⅔ H + ⅓ I on Si(111) / DFT-PBEsol (remark: counted from the hydrogen-terminated face) / induced surface stress: 0.0996 N/m